Simulation summary

[r²SCAN+rVV10] CF3COOH on trimethylsilylated α-cristobalite SiO2(101) (2.4 OSiMe3 and 2.4 OH per nm²), adsorbed as the whole molecule, 0.61 per square nanometre (remark: distant slab atoms move, so it may depend on the cell's size; one of several forms of this termination; at best metastable, as a reacted form is lower in r2SCAN+rVV10): surface preparation energy (distortion to the adsorption geometry) = 0.21 eV, adsorbate preparation energy = 0.06 eV, interaction energy of the deformed adsorbate and surface = -1.15 eV, Ec^nl contribution to E_ads = -0.33 eV